Computed values

Al$_2$S$_3$ (aluminum sulfide) [R-3c, #167] | r2SCAN (remark: without LO-TO splitting) | highest-frequency Γ mode without LO–TO splitting: 411 cm-1
Ti$_2$TeSe$_6$ [C2/m, #12] | r2SCAN + spin-orbit coupling (remark: The undoped crystal's own electrons and holes change the coefficient by 10 μV/K or more up to 10¹⁹ per cm³ at 300 K, up to 10²⁰ at 600 K and up to 10²⁰ at 900 K, and the second set's often at heavier doping and lower temperature too. Those values hang on the gap, and on giving electrons and holes the same relaxation time. r2SCAN usually makes a gap too narrow. HSE06 gives these bands a gap of 0.38 eV) | intrinsic S at T = 300 K along the principal axis with the smallest σ: 63 uV/K | intrinsic S at T = 600 K along the principal axis with the smallest σ: 64 uV/K | intrinsic S at T = 900 K along the principal axis with the smallest σ: 80 uV/K